{"compound": "C₄H₆N₄O₃S₂", "space_group": "P1̄, triclinic", "system": "at 1 GPa", "method": "HISS", "remark": "doubtful", "hole mass (harmonic mean over directions) [m_e]": 7.063}
{"compound": "In₂O₃", "space_group": "C2/m, monoclinic", "system": "+3% biaxial strain in the (001) plane, other dimensions held", "method": "DFT (PBEsol)", "remark": "doubtful", "hole mass (harmonic mean over directions) [m_e]": 2.344}